First-principles data

amorphous In-Ga-Zn-O (In:Ga:Zn = 1:1:4), O atom (of a hydroxyl; neighbours Zn at 2.01 Å (which has 4 O), Zn at 2.12 Å (4 O), In at 2.14 Å (5 O); H at 1.011 Å; 1.01 Å from the defect) at interstitial H (charge +1; as a hydroxyl; nearest metals Zn at 2.3 Å, Zn at 2.4 Å, Zn at 2.4 Å, In at 2.5 Å and Zn at 2.6 Å), 1 eV broadening, energies calibrated against the measured ZnO peak; LAK with a full core hole on r2SCAN geometries (remark: such values missed their lab check; a learned potential made the glass; includes a lasting rearrangement of the glass); E_onset (O K-edge, σ = 0.25 Mb) 533.24 eV; centroid energy of the O K-edge absorption spectrum between 528 and 548 eV 539.68 eV; location of the 1st of 2 maxima in the O K-edge absorption cross-section 538.8 eV; O K-edge XAS peak position (peak 2 of 2) 545.9 eV
gaseous BBrI, name: bromoiodoboron; CCSD(T)//ωB97X-D3(BJ) (remark: not checked against measurements; spin-contaminated); electron affinity (vertical) 0.94 eV
amorphous ternary oxide containing indium and gallium in a mole ratio of 1 to 1, O atom (neighbours In at 2.10 Å (which has 5 O), In at 2.22 Å (6 O), In at 2.30 Å (5 O), In at 2.35 Å (6 O); 2.99 Å from the defect) at an O vacancy holding one H (charge +1; as H on metal; the missing O was bonded to 2 In and 1 Ga; nearest metals In at 1.8 Å, In at 2.0 Å, Ga at 2.8 Å, In at 3.6 Å and Ga at 3.7 Å); HSE06 ΔSCF on r2SCAN geometries (remark: not checked against measurements; a learned potential made the glass; includes a lasting rearrangement of the glass; without the cell's charged background, about 0.2 eV higher per unit of positive charge); O 1s BE shift vs. mean O BE of the defect-free film -0.21 eV
Ru(0001) (clean surface), Si atom (bonded to O and 3 C) of intact adsorbed SiMe3(OH), θ = 0.99 nm⁻²; r2SCAN on r2SCAN+rVV10 geometries; ground-state q_Bader(Si) 2.89 e
nickel monoaluminide [No. 221], free-standing (110) nanofilm (thickness 0.61 nm), 3-atomic-layer slab, ordered Cl adsorption on the top side at a coverage of 8.6 × 10¹⁴ atoms/cm²; r²SCAN; DOS at EF per conductor atom 0.406 states/(eV atom)
amorphous Si3N4 film surface with NH2 and NH site densities of 4.3 and 4.3 nm⁻², respectively, MoCl5 adsorbed on a full inhibitor layer of acetylacetone (enol) (bound by Hacac + NH2* → C5H7O2* + NH3; 3.4 per nm²), less one molecule per cell,, in-plane cell area 1.16 nm², pressure of the gas 10 Pa; transition-state theory on HSE06-D3(BJ)//r2SCAN+rVV10 (remark: not checked against measurements; one patch of a glass that a learned potential made; the slab has a lower form; with estimated vibrations); lg θeq for molecular adsorption at 400 °C, with no reactions considered -4.7
amorphous In-Ga-Zn-O (In:Ga:Zn = 3:1:1), O atom (bonded to 3 In and 1 Zn; 3.10 Å from the defect) at an O vacancy (charge 0; the missing O was bonded to 2 In, 1 Ga and 1 Zn; nearest metals In at 1.4 Å, Ga at 1.7 Å, Zn at 2.5 Å, In at 2.5 Å and In at 3.7 Å); LAK on r2SCAN geometries (remark: such values missed their lab check; a learned potential made the glass); ¹⁷O quadrupole coupling constant (C_Q) 2.21 MHz
gaseous hexane, C atom (bonded to 3 H and C; one of 2 alike), gas phase, single molecule; r2SCAN+rVV10; d_C-H 1.09 Å; length of the C–C bond 1.52 Å
H2 adsorbed on Mo(110) precovered with 2.3 (Cp) per nm², 1.75 nm² cell; rev-vdW-DF2 (remark: an adsorbed state may be short-lived); nearest surface Mo distance from adsorbate H 1.89 Å; intra-adsorbate H–H bond length 0.89 Å
H abstraction from SiHN(C(CH3)(NCH(CH3)2))(CH(CH3)2)* by the Ni-terminated δ-Ni2Si(100) surface (axes b < a < c) to form SiN(C(CH3)(NCH(CH3)2))(CH(CH3)2)* + H*; rev-vdW-DF2 (remark: not checked against measurements; the surface itself rearranges); energy change of the surface reaction, each species adsorbed on its own -0.10 eV
indium monophosphide, substitutional Si on the P site, charge -1, atom: P with 4 In at 2.54 to 2.58 Å, 4.2 Å from the defect; HSE06 ΔSCF on r2SCAN geometries (remark: such values missed their lab check, which had only other elements; one k-point can split like atoms by about 0.3 eV); P 2p core-electron binding energy shift (ΔCEBE) relative to the pristine lattice -0.30 eV
bare monoclinic ZrO2(-111), N atom (in C2H6N; bonded to 2 C, and to 2 Zr of the surface) of the adsorbed product of the step SiMe3(NMe2) → SiMe3* + NMe2*, coverage 0.75 per nm²; HSE06 ΔSCF on r2SCAN+rVV10 geometries (remark: not checked against measurements; the product may have lower forms); EB(N 1s) − EB(N 1s of N bonded to 2 C and one Si in SiMe3(NMe2) gas) -1.00 eV
amorphous ternary oxide containing indium and gallium in a mole ratio of 1 to 2, O atom (bonded to 2 In and 1 Ga; 3.11 Å from the defect) at an O vacancy (charge 0; the missing O was bonded to 1 In and 2 Ga; nearest metals Ga at 1.4 Å, Ga at 2.0 Å, In at 2.1 Å, Ga at 3.4 Å and Ga at 3.4 Å); HSE06 on r2SCAN geometries (remark: such values missed their lab check; a learned potential made the glass); ¹⁷O quadrupole coupling constant (C_Q) 5.61 MHz
Zn/Hf co-substituted wurtzite Al0.75Sc0.25N with cation-site fractions of 4.17% Zn and 4.17% Hf, zero external stress, random alloy modelled by one Al32Sc12Hf2Zn2N48 SQS; r2SCAN+rVV10; crystal density 3.871 g cm⁻³; effective polar phonon frequency perpendicular to c 609 cm^-1; effective polar phonon frequency along the c axis 499 cm^-1
P-Ti3AlC; r²SCAN (remark: the lattice has imaginary phonons at 295 K in one or more functionals); unit-cell parameter a 4.167 Å [measured: a = 4.156 Å (perovskite)]
an isolated pair of neutral Sc and Zn atoms, lowest electronic state found; scalar-relativistic r2SCAN; energy separation of the two lowest-lying electronic configurations found at an internuclear distance of 0.25 Å 0.15 eV; energy separation of the two lowest-lying electronic configurations found at an internuclear distance of 0.3 Å 0.48 eV; energy separation of the two lowest-lying electronic configurations found at an internuclear distance of 0.35 Å 0.65 eV; energy separation of the two lowest-lying electronic configurations found at an internuclear distance of 0.45 Å 0.01 eV; energy separation of the two lowest-lying electronic configurations found at an internuclear distance of 0.5 Å 0.91 eV; energy separation of the two lowest-lying electronic configurations found at an internuclear distance of 0.6 Å 0.39 eV